- trimethylsilylated α-cristobalite SiO2(101) with 2.4 OSiMe3 and 2.4 OH per nm², etch step (*O)Si(CH3)3 + COF2(g) → (*O)SiF(CH3)2 + CH3(COF)(g) (COF2 replacing CH3), 1.63 nm² supercell: rev-vdW-DF2//r2SCAN+rVV10 (remark: not checked against measurements; a better way to the gas may need less) E_des(product) 0.57 eV